According to rev-vdW-DF2, the bond-breaking step that turns adsorbed CH2NCCH into adsorbed CHCNCH plus hydrogen adatom on Al/Co-terminated CoAl(110) has a transition-state C–H bond length for the bond being broken of 1.55 Å, a ν‡ (magnitude of the imaginary frequency, fixed slab) of 734 cm-1, a net charge on the adsorbate at the saddle point (Bader partitioning) of -1.76 e and a ZPE difference between transition state and initial state of -0.15 eV.

At the DD-PBE0 on HSE06 geometries level, interstitial Os in diamond cubic Si (Fd-3m) (charge +1, spin 1/2, about D2d symmetry) (remark: sensitive to the k-mesh) shows a combined contribution of all osmium atoms to the net spin magnetisation of 0.37 electrons and a combined contribution of all silicon atoms to the net spin magnetisation of 0.63 electrons.

At the rev-vdW-DF2 level, ScCl3(ad) → ScCl2(ad) + Cl(ad) on Al/Sc-terminated Al3Sc(111) precovered with 16.4 × 10¹⁴ Al atoms/cm² (surface cell area 1.16 nm²) (remark: the barrier may be too high, as the path starts above the reactants' lowest state; the surface itself rearranges; the layer rearranges into a lower form than its reference) shows a transition-state Sc–Cl bond length for the bond being broken of 4.72 Å, a ν‡ (magnitude of the imaginary frequency, fixed slab) of 25 cm-1 and a ZPE difference between transition state and initial state of -0.01 eV.

At the LAK + Boltzmann transport with a constant mean free path level, KIn4 (I4/mmm) (r2SCAN structure) (remark: not checked against measurements) shows a three-axis-averaged transverse orbital Δρ/ρ(0) at Bℓ = 100 T nm (ℓ the mean free path) of 3.1 %, a three-axis-averaged transverse orbital Δρ/ρ(0) at Bℓ = 1000 T nm (ℓ the mean free path) of 73 %, a longitudinal Lorentz-force magnetoresistance Δρ/ρ0 (three-axis mean, B × mean free path = 100 T nm) of 1.3 % and a longitudinal Lorentz-force magnetoresistance Δρ/ρ0 (three-axis mean, B × mean free path = 1000 T nm) of 18 %.

According to PBE0-D3(BJ)//ωB97X-D3(BJ), the addition reaction MoO2Br2 + H2O → MoO(OH)2Br2 in the gas phase (remark: not checked against measurements) has a ΔH_rxn at 298 K of 0.1 kJ mol⁻¹.

According to ωB97X-D3(BJ), gaseous Zn(NEt2)2 (name: bis(diethylamido)zinc) has a zero-point energy of 7.562 eV.

According to r²SCAN, wurtzite GaN with B on 4.17% of the cation sites ((0001) film at -1% biaxial strain, one quasi-random Ga46B2N48 cell, single domain) (remark: not checked against measurements) has a piezoelectric constant e33 of 0.55 C/m², a piezoelectric constant e31 of -0.49 C/m², a piezoelectric constant e15 of -0.31 C/m² and an effective e31 of a clamped film of -0.62 C/m².

According to HISS, an O vacancy with added 2 H near the interface of amorphous SiO2 on amorphous InGaZnO4 (0.8 Å into the amorphous InGaZnO4 from interface 1) (remark: one site in one model; a metastable level in HSE06; the passivant doesn't stay bonded at the defect; the same calculation in HSE06 missed its lab check) has an E(+3/+2) − EV, with EV of amorphous InGaZnO4 of 1.48 eV.